Simulation summary

* N3ScZr2, film, in (10-10) orientation,, approx. thickness: 11 Å, orientation: {211} (parent cubic basis), substitution: P for outermost N: PBEsol density of states within about 0.2 eV of the Fermi level 0.420 states/eV per atom